Calculated properties

Ca₂MgY in P4mm by HSE06 (remark: doubtful: it includes the strain energy of another functional's geometry) => formation energy 0.00 eV per atom
BaNiGa₂ in R3̄m by revTPSS (remark: doubtful: it includes the strain energy of another functional's geometry) => formation energy -0.39 eV per atom
Sr₃Sc₂O₆ in I4/mmm by SevenNet-0 (machine-learned potential) => formation energy -3.14 eV per atom
NiSi2 in P4/mmm by WC => formation energy -0.25 eV per atom; vs measured: NiSi2 (Fm-3m): formation enthalpy = -86.5 kJ/mol (298 K)
K2MgGeSe3S in Cm by r²SCAN => formation energy -1.16 eV per atom
ScZnAlO₄ in R3m by MACE-MPA-0 (machine-learned potential) => formation energy -2.88 eV per atom
Mg₂CoZn₂Cu in C2/m by optB86b-vdW => formation energy -0.14 eV per atom
Li₅Cu in P4/mmm by PET-OMAD-S (machine-learned potential) => formation energy 0.02 eV per atom
Cd₃PbSe₄ in R3m by TPSS (remark: doubtful: it includes the strain energy of another functional's geometry) => formation energy -0.52 eV per atom
LaLuScAu₃ in I4/mmm by MACE-MPA-0 (machine-learned potential) => formation energy -0.83 eV per atom
NaAgGa2Te4 in I-4 by PBEsol => formation energy -0.35 eV per atom
SrGaSi in Pmmm by r²SCAN => formation energy -0.56 eV per atom